{"formula": "Ti4Pt5Al", "sg": "P4/mmm", "case": "on the lattice of Ti4Ru5Al", "xc": "PBEsol+DMFT", "largest paramagnetic-state d-shell local moment at long times [μB]": 0.204, "largest unscreened (instantaneous) d-shell local moment [μB]": 1.615, "quasi-particle mass in units of the bare band mass": 1.157}
{"formula": "PuAl3", "sg": "Pm-3m", "xc": "DFT-PBEsol", "mean density of states in a window of roughly ±0.4 eV centred on E_F [states/eV per atom]": 1.070, "largest local spin magnetic moment μ_spin [μB]": 4.833}